Simulation summary

Formula & Symmetry & System & Functional & Remark & Result \\
\hline
an O vacancy near the interface of amorphous SiO2 on amorphous InGaZnO4 (model 2) & - & 1.3 Å into the amorphous InGaZnO4 from interface 2, at a site bonded to 2 In + 1 Zn & HSE06 & one site in one model; one charge is only metastable; the glass itself may hold the carrier; a lower structure may be missing; this method missed its lab check; includes rebonding & ΔQ = (Σ m$_{i}$ ΔR_i²)^½ between charge states +2 and 0 21.1 amu^½ Å \\
beta-N$_{4}$Si$_{3}$ & P6$_{3}$/m & Si$_{i}$, spin-polarized, total moment 1 μB at charge state -3 and 0 μB at charge state -4, not the lowest-energy structure but a metastable one at charge state -3 & r²SCAN & an unsure charge correction & ΔQ in the one-dimensional configuration coordinate diagram (-3/-4) 1.83 amu^½ Å; maximum atomic displacement between charge states -3 and -4 0.19 angstrom \\
monoclinic HfO2 & P21/c & interstitial B, net spin 1 μB at charge +2 and 0 μB at charge +1, in a metastable form at charge +2 & HISS & one charge is never the lowest (negative U) & ΔQ in the one-dimensional configuration coordinate diagram (+2/+1) 2.72 amu^½ Å; maximum atomic displacement between charge states +2 and +1 0.17 angstrom \\
alpha-quartz O$_{2}$Si & P3$_{2}$21 & P$_{Si}$, spin-polarized, total moment 1 μB at charge state 0 and 0 μB at charge state -1, not the lowest-energy structure but a metastable one at charge state -1 & DD-r²SCAN & one charge is never the lowest (negative U) & ΔQ in the one-dimensional configuration coordinate diagram (0/-1) 2.67 amu^½ Å; maximum atomic displacement between charge states 0 and -1 0.25 angstrom \\
GaInO$_{4}$Zn & P2/m & V$_{O}$–Mg$_{Zn}$ pair, cations ordered, O site, first shell of 3 In + 1 Zn with mean distance 2.12 Å, m$_{tot}$ = 1 μB at q = +1 and 0 μB at q = 0, metastable (not lowest-energy) state at q = 0 & HISS & one charge is never the lowest (negative U); the pair isn't bound at some charges & ΔQ in the one-dimensional configuration coordinate diagram (+1/0) 3.85 amu^½ Å; maximum atomic displacement between charge states +1 and 0 0.19 angstrom \\
an O vacancy near the interface of amorphous Al2O3 on amorphous InGaZn4O7 & - & 0.2 Å into the amorphous InGaZn4O7 from interface 2, at a site bonded to 1 Al + 1 In + 1 Zn & HSE06 & one site in one model; the glass itself may hold the carrier; a lower structure may be missing; this method missed its lab check; includes rebonding & ΔQ = (Σ m$_{i}$ ΔR_i²)^½ between charge states +2 and 0 17.6 amu^½ Å \\
Si & - & H$_{i}$–Sb$_{Si}$ pair, spin magnetic moments of 0 and 1 μB in charge states +2 and +1, respectively & HSE06 & one charge is never the lowest (negative U); the pair isn't bound at some charges & ΔQ in the one-dimensional configuration coordinate diagram (+2/+1) 0.87 amu^½ Å; maximum atomic displacement between charge states +2 and +1 0.17 angstrom \\
monoclinic Ga$_{2}$O$_{3}$ & - & Fe$_{Ga}$, Ga site with 6 O ligands, mean bond length 2.00 Å, net spin moment 4 μB when the charge is +1 and 5 μB when it is 0 & r²SCAN & the spin is unsure & ΔQ in the one-dimensional configuration coordinate diagram (+1/0) 1.97 amu^½ Å; maximum atomic displacement between charge states +1 and 0 0.16 angstrom \\
C & Fd-3m & Ge on C's site next to a vacancy of C, net spin 2 μB at charge 0 and 1 μB at charge -1 & HISS & - & ΔQ in the one-dimensional configuration coordinate diagram (0/-1) 1.02 amu^½ Å; maximum atomic displacement between charge states 0 and -1 0.11 angstrom \\
GaN & - & Au$_{i}$, spin-polarized, total moment 0 μB at charge state +1 and 1 μB at charge state 0, not the lowest-energy structure but a metastable one at charge state +1 & HSE06 & - & ΔQ in the one-dimensional configuration coordinate diagram (+1/0) 5.67 amu^½ Å; maximum atomic displacement between charge states +1 and 0 0.62 angstrom \\
zinc-blende SiGe & F-43m & Co on Si's site, an ordered alloy, net spin 2 μB at charge -1 and 3 μB at charge -2 & HSE06 & - & ΔQ in the one-dimensional configuration coordinate diagram (-1/-2) 1.73 amu^½ Å; maximum atomic displacement between charge states -1 and -2 0.09 angstrom \\
H_i near the m-HfO$_{2}$(001)/a-SiO$_{2}$ interface & - & 3.4 Å inside a-SiO$_{2}$ from interface 2, coordinated by 1 O (q = +1) or 1 Si (q = -1) & HSE06 & one site in one model; its depth differs with its charge; this method missed its lab check; includes rebonding & ΔQ = (Σ m$_{i}$ ΔR_i²)^½ between charge states +1 and -1 12.3 amu^½ Å \\
Ge & - & Ag$_{Ge}$, spin magnetic moments of 0 and 1 μB in charge states +1 and 0, respectively & DD-r²SCAN & the spin is unsure; depends on the cell's size & ΔQ in the one-dimensional configuration coordinate diagram (+1/0) 2.53 amu^½ Å; maximum atomic displacement between charge states +1 and 0 0.09 angstrom \\
dangling bond of O3≡Si• type near the Si(111)/SiO$_{2}$ interface & - & 4.8 Å into the a-SiO$_{2}$ from interface 2 & HSE06 & one site in one model; this method missed its lab check & ΔQ = (Σ m$_{i}$ ΔR_i²)^½ between charge states +1 and 0 3.9 amu^½ Å \\
interstitial H near the interface of orthorhombic Hf0.5Zr0.5O2(100) on amorphous SiO2 & - & 2.8 Å into the amorphous SiO2 from interface 2, bonded to 1 O at charge +1, bonded to 1 Si + 1 Zr at charge -1 & HSE06 & one site in one model; a metastable level; its depth differs with its charge; this method missed its lab check; includes rebonding & ΔQ = (Σ m$_{i}$ ΔR_i²)^½ between charge states +1 and 0 6.2 amu^½ Å \\
4H-CSi & - & B$_{i}$, spin-polarized, total moment 0 μB at charge state +1 and 1 μB at charge state 0, not the lowest-energy structure but a metastable one at charge state +1 & r²SCAN & one charge is never the lowest (negative U) & ΔQ in the one-dimensional configuration coordinate diagram (+1/0) 1.17 amu^½ Å; maximum atomic displacement between charge states +1 and 0 0.23 angstrom \\